Crystal & Method & Remark & Bond dissociation energy (BDE) at 0 K [eV] \\
\hline
gas-phase dissociation SnMeF2 → SnF2 + CH3 & PBE0-D3(BJ)//ωB97X-D3(BJ) & not checked against measurements & 0.81 \\
gas-phase dissociation NbO(OMe)3 → NbO(OMe)2 + OCH3 & r2SCAN-D4//ωB97X-D3(BJ) & not checked against measurements & 4.48 \\